First-principles data

With DFT-r2SCAN, we obtain for BaCa2Ta2O8 (R3m) (remark: doubtful: the cell and its end members may not have kept one structure) an E_mix (ref. Ba3Ta2O8 and Ca3Ta2O8, both R-3m) of 64.03 meV/atom.